Simulation summary

manganese vanadium oxide Mn3V2O8 [P-1], lattice fixed to that of Zn3V2O8; HSE06; calculated energy band gap 2.30 eV